Ti adatom on freestanding 1L-WSe2 (2H, biaxial strain ε = +4%) by rev-vdW-DF2 (remark: depends on the cell's size; the same atoms are lower as another defect; such values missed their lab check) -> (-1/0) level relative to the valence band maximum 0.90 eV, (-1/0) level's depth below the conduction band minimum 0.20 eV, position of the 0/-1 defect transition level relative to E_vac -4.53 eV
amorphous La2O3 with one added Ag atom, average of the lowest-energy sites of the cells by DFT-r2SCAN (remark: not checked against measurements; a learned potential made the glass) -> (-1/+1) level relative to the valence band maximum 2.25 eV